PbTiO₃ (lead titanium oxide) in Amm2, No. 38
functional: PBE
density: 7.719 g/cm³
mean distance to the nearest neighbour: 1.986 Å
lattice constant a: 3.913 Å
lattice constant b: 5.694 Å
lattice constant c: 5.852 Å
mean distance from the Pb site to its 12 nearest neighbours: 2.870 Å
experiment: PbTiO3 (P4mm): density 7.9 g/cm³ (single crystal)